- amorphous SiO2 with 4.1 OH per nm², reaction O-[C5H13O2Si]* + HfI4 → O-HfI3* + [C5H13O2Si]I at a full inhibitor layer of trimethoxy(propyl)silane (bound by Si(nPr)(OMe)3 + H* → SiC5H13O2* + CH4O; 2.8 per nm²), 1.45 nm² cell, gas at 10 Pa: transition-state theory on ωB97M-V//r2SCAN+rVV10 (remark: not checked against measurements; a higher saddle may lie on the way; an unconfirmed saddle; one patch of a glass that a learned potential made; the slab has a lower form; with estimated vibrations) log10 of the rate constant of the reaction from the adsorbed state in s⁻¹ (250 °C) -10.5
- amorphous Si3N4 with 4.3 NH2 and 4.3 NH per nm², reaction N-[C2H6ClSi]* + MoCl5 → N-MoCl4* + [C2H6ClSi]Cl at a full inhibitor layer of dichlorodimethylsilane (bound by SiMe2Cl2 + H* → SiC2H6Cl* + HCl; 2.6 per nm²), 1.16 nm² cell, gas at 10 Pa: transition-state theory on HSE06-D3(BJ)//r2SCAN+rVV10 (remark: not checked against measurements; from a constrained structure, not a true saddle; its edge-sharing tetrahedra may be unusually reactive; its electronic state is in doubt; one patch of a glass that a learned potential made; the slab has a lower form; with estimated vibrations) log10 of the rate constant of the reaction from the adsorbed state in s⁻¹ (400 °C) -14.9
- bare noncrystalline Al2O3, reaction MoF6 → MoF5* + F*, cell footprint 1.11 nm², gas pressure set to 10 Pa: transition-state theory on optB88-vdW//r2SCAN+rVV10 (remark: r2SCAN+rVV10 missed its lab check on sticking probabilities; a higher saddle may lie on the way; one patch of a glass that a learned potential made; the adsorbed molecule has a nearly broken bond) log10 of the rate constant of the reaction from the adsorbed state in s⁻¹ (250 °C) 12.5
- a-HfO2 (6.7 OH/nm²), reaction WF6 → WF5* + F*, cell footprint 1.19 nm², gas pressure set to 10 Pa: transition-state theory on HSE06-D3(BJ)//r2SCAN+rVV10 (remark: r2SCAN+rVV10 missed its lab check on sticking probabilities; a higher saddle may lie on the way; includes a rearrangement of the surface; one patch of a glass that a learned potential made; other bonds change too) log10 of the rate constant of the reaction from the adsorbed state in s⁻¹ (250 °C) 6.3
- bare W(110) surface, reaction Hf(NMe2)4 → Hf(NMe2)3* + NMe2* (Hf(NMe2)4 = tetrakis(dimethylamido)hafnium) at a full inhibitor layer of ethanethiol (bound by EtSH → C2H5S* + ½ H2; 6.1 per nm²), cell footprint 1.48 nm², gas pressure set to 10 Pa: transition-state theory on optB88-vdW//r2SCAN+rVV10 (remark: not checked against measurements; from a constrained structure, not a true saddle; the inhibitors move aside, over an unknown barrier; with estimated vibrations) log10 of the rate constant of the reaction from the adsorbed state in s⁻¹ (250 °C) -30.3